Simulation summary

Task: estimate the rev-vdW-DF2 result for ligand dissociation RuO(acac)* → acac* + RuO* on the (0001) facet of Ru (acac: acetylacetonate) (remark: close to its periodic image, so may depend on the cell's size; the barrier may be too low, as DFT didn't follow the whole path).
Answer: d$_{TS}$(Ru-O), breaking bond 2.81 Å, magnitude of the TS imaginary frequency with the slab atoms held fixed 45 cm^-1, net atomic Bader charges summed over the adsorbate in the transition state -1.19 e and ZPVE correction to the forward barrier height -0.05 eV